* Al$_{2}$CoCu (110) in P4/mmm, 6.0 Å film: RPBE DOS within ~0.2 eV of E$_{F}$ 0.570 states/eV per atom
* fcc palladium (110), 6.8 Å film: optB88-vdW DOS within ~0.2 eV of E$_{F}$ 2.209 states/eV per atom
* TaNbN2 in P-6m2, (11-20) surface, 4.5 Å film: GGA-PBEsol DOS within ~0.2 eV of E$_{F}$ 0.727 states/eV per atom
* ZrC (zirconium(IV) carbide), (001) film, about 9 Å thick, with Ta for the outermost Zr: GGA-PBEsol DOS within ~0.2 eV of E$_{F}$ 0.201 states/eV per atom
* Cd$_{3}$In (10$\bar{1}$0) in R$\bar{3}$m, 3.9 Å film: GGA-PBE DOS within ~0.2 eV of E$_{F}$ 0.589 states/eV per atom
* Ag (metallic silver), (10-10) film, about 7 Å thick: LDA (VWN) (remark: doubtful) DOS within ~0.2 eV of E$_{F}$ 0.267 states/eV per atom
* CoMoSi (110) in F$\bar{4}$3m, 5.9 Å film: GGA-PBEsol DOS within ~0.2 eV of E$_{F}$ 0.633 states/eV per atom
* C$_{4}$CoSc$_{3}$ (100) in Immm, 8.5 Å film: PW91 DOS within ~0.2 eV of E$_{F}$ 0.600 states/eV per atom
* L10 NiPd (110), 7.5 Å film: GGA-PBEsol DOS within ~0.2 eV of E$_{F}$ 1.668 states/eV per atom, spin polarization ratio near the Fermi energy -73.10 %, maximum local spin moment 0.880 μ_B
* Ti2Ag in I4/mmm, (110) surface, 8.1 Å film: r²SCAN DOS within ~0.2 eV of E$_{F}$ 1.407 states/eV per atom
* NiTe$_{4}$V (010) in P2$_{1}$/m, 5.4 Å film: GGA-PBE DOS within ~0.2 eV of E$_{F}$ 0.403 states/eV per atom
* B$_{2}$Nb$_{3}$ (100) in P4/mbm, 9.3 Å film: GGA-PBE DOS within ~0.2 eV of E$_{F}$ 0.547 states/eV per atom
* CoFe (11$\bar{2}$0) in P$\bar{6}$m2, 4.9 Å film: r²SCAN (remark: doubtful) DOS within ~0.2 eV of E$_{F}$ 2.507 states/eV per atom
* face-centered cubic elemental tin (111), 8.4 Å film: r²SCAN DOS within ~0.2 eV of E$_{F}$ 0.437 states/eV per atom
* rhombohedral Bi in R-3m, (11-20) surface, 11.5 Å film: DFT-LDA (remark: doubtful) DOS within ~0.2 eV of E$_{F}$ 0.112 states/eV per atom
* InLaPt (10$\bar{1}$0) in P$\bar{6}$2m, 20.2 Å film: GGA-PBE DOS within ~0.2 eV of E$_{F}$ 0.763 states/eV per atom